{"formula": "Co3HfSc2", "sg": "P4/mmm", "xc": "DFT-r2SCAN", "Fermi-level density of states [per eV per atom]": 0.35}
{"formula": "SnRu5Nb2B2", "sg": "P4/mbm", "xc": "DFT-r2SCAN", "intensity reflection coefficient at 450 nm [%]": 53, "intensity reflection coefficient at 550 nm [%]": 56, "intensity reflection coefficient at 633 nm [%]": 55, "intensity reflection coefficient at 650 nm [%]": 55}